compound & space group & case & method & remark & result \\
\hline
rock-salt NaF & No. 225 & neutral F interstitial, 32-site supercell & DFT (PBEsol) & doubtful & net spin moment of the cell 1 μB \\
GeSb$_{2}$SeTe$_{3}$ & - & neutral missing Ge atom in a sheet, 28-site supercell & WC & - & net spin moment of the cell 0.059 μB; largest spin moment on one atom 0.011 μB \\
A15 Cr$_{3}$Pt & No. 223 & neutral missing Pt atom, 32-site supercell & DFT (PBEsol) & doubtful & net spin moment of the cell 2.548 μB \\
bütschliite K$_{2}$CaC$_{2}$O$_{6}$ & - & neutral missing K atom, 33-site supercell & DFT (r2SCAN) & doubtful: the moment doesn't fit the electron count, so bands are partly filled on this k-mesh & net spin moment of the cell 0.783 μB; largest spin moment on one atom 0.069 μB \\
trigonal AlB$_{5}$N$_{6}$ & No. 157 & neutral missing B atom (site 2 of 2), 36-site supercell & DFT (r2SCAN) & - & net spin moment of the cell 3 μB; largest spin moment on one atom 0.523 μB \\
trigonal MgGeN$_{2}$ & No. 156 & Al at the Ge position, sublattice concentration 1/9 & DFT (PBE) & - & net spin moment of the cell 0.945 μB; largest spin moment on one atom 0.115 μB \\
WMoSe4 & P-6m2 & Re substituting for Mo, 1 in 4 & hybrid DFT (HSE06) & doubtful & net spin moment of the cell 0.965 μB \\
rhombohedral ordered In$_{0.5}$Al$_{0.5}$P$_{0.5}$As$_{0.5}$ & No. 160 & neutral As interstitial, 32-site supercell & DFT (LDA) & doubtful & net spin moment of the cell 0.000 μB; largest spin moment on one atom 0.000 μB \\